Simulation summary

When monoclinic C1 Cs1 K1 N2 (space group Cm, monoclinic) is calculated with r2SCAN shifted to the HSE06 gap, the refractive index n (λ → ∞) is 1.73, the high-frequency dielectric constant is 3.00, the index of refraction at 589 nm is 1.77, the long-wavelength birefringence is 0.370, the Δn at 589 nm is 0.413 and the Abbe's number is 27.
When C9H14O5 (space group P21) is calculated with r2SCAN+rVV10 shifted to the HSE06 gap, the refractive index n (λ → ∞) is 1.56, the high-frequency dielectric constant is 2.43, the index of refraction at 589 nm is 1.57, the long-wavelength birefringence is 0.038, the Δn at 589 nm is 0.040 and the Abbe's number is 71.
When monoclinic Br6 Pd1 Zn1 (space group C2/m, monoclinic) is calculated with r2SCAN+rVV10 shifted to the HSE06 gap, the refractive index n (λ → ∞) is 2.73, the high-frequency dielectric constant is 7.44, the index of refraction at 589 nm is 3.08, the long-wavelength birefringence is 0.567, the Δn at 589 nm is 0.701 and the optical absorption edge at 1 μm⁻¹ (direct transitions only) is 1.45 eV.
When monoclinic Br5 Cd1 K1 Zn1 (space group C2/c, monoclinic) is calculated with r2SCAN+rVV10 shifted to the HSE06 gap, the refractive index n (λ → ∞) is 1.86, the high-frequency dielectric constant is 3.45, the index of refraction at 589 nm is 1.91, the long-wavelength birefringence is 0.040, the Δn at 589 nm is 0.045 and the Abbe's number is 24.
When trigonal Bi1 Fe1 I1 O6 (space group P-31c, trigonal) is calculated with r2SCAN shifted to the HSE06 gap, the refractive index n (λ → ∞) is 2.82, the high-frequency dielectric constant is 7.98, the index of refraction at 589 nm is 1.52, the long-wavelength birefringence is 0.466, the Δn at 589 nm is 1.317 and the optical absorption edge at 1 μm⁻¹ (direct transitions only) is 1.40 eV.
We ran r2SCAN+rVV10 shifted to the HSE06 gap on C3H4F3NO (space group P21/c) and found that its refractive index n (λ → ∞) is 1.49, its high-frequency dielectric constant is 2.22, its index of refraction at 589 nm is 1.50, its long-wavelength birefringence is 0.174, its Δn at 589 nm is 0.185 and its Abbe's number is 63.
We ran r2SCAN+U shifted to the HSE06 gap on Cs3VF6 (space group P21/c) and found that its refractive index n (λ → ∞) is 1.51, its high-frequency dielectric constant is 2.27, its index of refraction at 589 nm is 1.51, its long-wavelength birefringence is 0.001, its Δn at 589 nm is 0.001 and its Abbe's number is 79.
We ran r2SCAN+rVV10 shifted to the HSE06 gap on triclinic C16H22N2O4S (space group P1, triclinic) and found that its refractive index n (λ → ∞) is 1.83, its high-frequency dielectric constant is 3.35, its index of refraction at 589 nm is 2.04, its long-wavelength birefringence is 0.595, its Δn at 589 nm is 1.029 and its optical absorption edge at 1 μm⁻¹ (direct transitions only) is 2.52 eV.
When monoclinic S2 Se1 Zr1 (space group P21/m, monoclinic) is calculated with r2SCAN+rVV10 shifted to the HSE06 gap, the refractive index n (λ → ∞) is 2.84, the high-frequency dielectric constant is 8.09, the index of refraction at 589 nm is 3.08, the long-wavelength birefringence is 0.331, the Δn at 589 nm is 0.300 and the optical absorption edge at 1 μm⁻¹ (direct transitions only) is 1.78 eV.
When triclinic C12H22N4O10 (space group P-1, triclinic) is calculated with r2SCAN+rVV10 shifted to the HSE06 gap, the refractive index n (λ → ∞) is 1.61, the high-frequency dielectric constant is 2.59, the index of refraction at 589 nm is 1.63, the long-wavelength birefringence is 0.156, the Δn at 589 nm is 0.165 and the Abbe's number is 52.
We ran r2SCAN shifted to the HSE06 gap on tetragonal Al1 Ca2 Nb1 O6 (space group I4/m, tetragonal) and found that its refractive index n (λ → ∞) is 2.04, its high-frequency dielectric constant is 4.15, its index of refraction at 589 nm is 2.09, its long-wavelength birefringence is 0.021, its Δn at 589 nm is 0.021 and its Abbe's number is 30.
When cubic Ba4 K1 O12 Sb3 (space group Im-3m, cubic) is calculated with r2SCAN shifted to the HSE06 gap, the refractive index n (λ → ∞) is 1.94, the high-frequency dielectric constant is 3.78, the index of refraction at 589 nm is 1.98, the Abbe's number is 37, the optical absorption edge at 1 μm⁻¹ (direct transitions only) is 4.52 eV and the calculated onset energy in excess of the band gap Eg is 0.60 eV.